Crystal & Symmetry & Functional & Result \\
\hline
YLa$_2$O$_3$ & P$\bar{3}$m1 & r2SCAN meta-GGA & phonon-limited resistivity at 300 K along the most conductive direction (r2SCAN, with any spin-orbit correction) 48.72 μΩ cm \\
GdCaO$_2$ & R$\bar{3}$m & r2SCAN, with independent particles & 365 nm k value of the film 0.30; n$_{film}$(365 nm) 1.01 \\
Pu2AlSi2 & Immm & r2SCAN meta-GGA & shear modulus 55 GPa; Young's modulus E 136 GPa \\
AlPt$_2$Cr$_2$Ge & P$\bar{6}$m2 & r2SCAN+DMFT at 600 K with a fixed double counting, paramagnetic, with an assumed rate for phonons & ρ$_{DMFT}$(600 K) 119 μΩ cm; thermopower at 600 K from DMFT 3 μV/K \\